Calculated properties

At the BEEF-vdW level, monoclinic Ni5Al3Si7 (C2) shows a heat of formation of -0.41 eV/atom.
At the the study of a defect (r²SCAN+rVV10, against HSE06's band edges) level, the P_S defect in trigonal Nd2TeS2 (P-3m1) shows a ΔEf of the defect at midgap under optimal growth conditions for its formation of 1.13 eV.